First-principles data

We ran r2SCAN+rVV10 with HSE06 band edges on Bi on Mg's site in Mg3CdTe4 (P-43m) (an ordered alloy, with the pure elements as reservoirs) (remark: not checked against measurements) and found that its midgap formation energy is 2.62 eV and its q minimizing the formation energy E<sub>f</sub>(q) at E<sub>F</sub> = E<sub>g</sub>/2 above the VBM is 1 e.

We ran HSE06 on a phosphorus atom occupying a selenium lattice site in rhombohedral Bi<sub>2</sub>Se<sub>3</sub> (R-3m, No. 166) (6c Wyckoff site, 3 Bi neighbors at an average of 2.85 Å, chemical potentials referenced to the elemental phases (Δμ<sub>i</sub> = 0)) (remark: not checked against measurements) and found that its midgap formation energy is 1.56 eV, its q minimizing the formation energy E<sub>f</sub>(q) at E<sub>F</sub> = E<sub>g</sub>/2 above the VBM is -1 e and its defect formation energy ΔH<sub>D</sub>,q (q = -1, E<sub>F</sub> = E<sub>V</sub>) is 1.98 eV.